First-principles data

At the r2SCAN+rVV10 level, H2O adsorbed on a full inhibitor layer of isopropanol (bound by iPrOH + OH* → C3H7O* + H2O; 5.0 per nm²) on amorphous HfO2 with 6.7 OH per nm² (1.19 nm² cell) (remark: this method missed its lab check on layers' densities and losses; one patch of a glass that a learned potential made) shows a molecular adsorption energy (negative if bound) of -0.82 eV.
At the rev-vdW-DF2//r2SCAN+rVV10 level, Mo(CO)6 adsorbed on a full inhibitor layer of butylphosphonic acid (bound by BuPO3H2 → PC4H10O3* + ½ H2; 5.6 per nm²), less one molecule per cell, on bare TiN(100) (1.78 nm² cell) (remark: not checked against measurements; its electronic state is in doubt) shows a molecular adsorption energy (negative if bound) of -0.46 eV.
According to optB88-vdW//r2SCAN+rVV10, bis(1-dimethylamino-2-propoxo)nickel adsorbed on non-crystalline SiO₂ with 4.1 surface OH groups per square nanometer (1.45 nm² surface unit cell) (remark: not checked against measurements; one patch of a glass that a learned potential made; the slab has a lower form) has a molecular adsorption energy (negative if bound) of -2.22 eV.
At the optB88-vdW//r2SCAN+rVV10 level, H2 adsorbed on β-Si3N4(0001) with 6.0 OH and 6.0 NH per nm², carrying the product of O-H* + Ru(cymene)(chd) → O-Ru(cymene)(chd·H)* (1.50 nm² surface unit cell) (remark: not checked against measurements; the slab has a lower form) shows a molecular adsorption energy (negative if bound) of -0.13 eV.
At the rev-vdW-DF2//r2SCAN+rVV10 level, HfCl4 adsorbed on a full inhibitor layer of phenol (bound by phenol → C6H5O* + ½ H2; 2.7 per nm²) on bare W(110) (1.48 nm² cell) (remark: not checked against measurements) shows a molecular adsorption energy (negative if bound) of -0.65 eV.
According to optB88-vdW//r2SCAN+rVV10, (cyclopentadienyl)trimethoxohafnium adsorbed on a full inhibitor layer of aniline (bound by aniline → C6H6N* + ½ H2; 5.4 per nm²), less one molecule per cell, on Cu (111), bare (1.48 nm² surface unit cell) (remark: not checked against measurements) has a molecular adsorption energy (negative if bound) of -0.73 eV.
At the optB88-vdW//r2SCAN+rVV10 level, tetrakis(dimethylamido)hafnium adsorbed on a full inhibitor layer of 1-hexene (bound by BuCHCH2 → C6H11* + ½ H2; 4.4 per nm²) on Ru (0001), bare (1.57 nm² surface unit cell) (remark: not checked against measurements) shows a molecular adsorption energy (negative if bound) of -0.96 eV.
At the rev-vdW-DF2//r2SCAN+rVV10 level, H2 adsorbed on amorphous Al2O3 with 7.2 OH per nm², carrying the product of O-H* + MoOF4 → O-MoOF3* + HF (1.11 nm² cell) (remark: not checked against measurements; one patch of a glass that a learned potential made; the slab has a lower form) shows a molecular adsorption energy (negative if bound) of -0.08 eV.